First-principles data

Mg substituting for Ga neighboring F substituting for N (Mg_Ga–F_N) in alpha-gallium nitride (charge 0, spin 1/2, about C1 symmetry, nucleus: Ga with 4 N at 1.94 to 1.95 Å, 3.15 Å from the atom with the most spin) was studied in HSE06 (remark: this charge is never the stable one; the isotropic part lacks core polarization), where its ⁶⁹Ga isotropic hyperfine coupling equals 69.9 MHz and its dipolar hyperfine coupling T(⁶⁹Ga) (A∥ = A_iso + 2T) equals 3.17 MHz.